Calculated properties

Task: estimate the HSE06 result for Cl on O's site next to Si on Al's site in alpha-Al2O3 [R-3c] (charge +1, spin 1/2, about C1 symmetry, nucleus: O with 1 Si at 1.73 Å and 3 Al at 1.87 to 2.18 Å, 1.73 Å from the atom with the most spin) (remark: this charge is never the stable one).
Answer: atomic p spin population ρp (PAW sphere) 0.030 electrons

Q: What does HSE06 give for Ba_Hf–S_O in monoclinic HfO₂ (charge +1, spin 1/2, on the O site with 3 Hf at a mean 2.08 Å, about C1 symmetry, nucleus: O with 1 S at 1.66 Å, 2 Hf at 2.19 to 2.27 Å and 1 Ba at 2.59 Å, 1.66 Å from the atom with the most spin) (remark: this charge is never the stable one)?
A: The atomic p spin population ρp (PAW sphere) is 0.093 electrons.

Q: What does HSE06 give for Li_Ga–S_O in β-Ga₂O₃ (charge +1, spin 1/2, on the Ga site with 4 O at a mean 1.84 Å and the O site with 3 Ga at a mean 1.91 Å, about C1 symmetry, nucleus: O with 3 Ga at 1.84 to 1.90 Å, 3.22 Å from the atom with the most spin) (remark: this charge is never the stable one)?
A: The atomic p spin population ρp (PAW sphere) is 0.015 electrons.

Q: What does HSE06 give for Y_Al–Nᵢ in wurtzite AlN [P6₃mc, #186] (charge +1, spin 1, about C1 symmetry, nucleus: N with 4 Al at 1.85 to 1.91 Å, 3.61 Å from the atom with the most spin)?
A: The atomic p spin population ρp (PAW sphere) is 0.023 electrons.

Q: What does HSE06 give for C_O–Nb_Zr in monoclinic ZrO₂ (charge -2, spin 1/2, on the O site with 4 Zr at a mean 2.21 Å, about C1 symmetry, nucleus: O with 2 Zr at 2.05 to 2.12 Å and 1 Nb at 2.10 Å, 2.1 Å from the atom with the most spin)?
A: The atomic p spin population ρp (PAW sphere) is 0.002 electrons.

Q: What does HSE06 give for Hf_Si–Oᵢ in β-Si₃N₄ (charge -1, spin 1/2, about C1 symmetry, nucleus: N with 2 Si at 1.70 to 1.78 Å and 1 Hf at 2.08 Å, 2.06 Å from the atom with the most spin) (remark: this charge is never the stable one)?
A: The atomic p spin population ρp (PAW sphere) is 0.335 electrons.

Task: estimate the HSE06 result for As_Ge–As_Ge in argutite (GeO₂) (charge +1, spin 1/2, about C2v symmetry, nucleus: O with 1 As at 1.88 Å and 2 Ge at 1.88 to 1.93 Å, 1.88 Å from the atom with the most spin, mean of 2 alike) (remark: this charge is never the stable one).
Answer: atomic p spin population ρp (PAW sphere) 0.067 electrons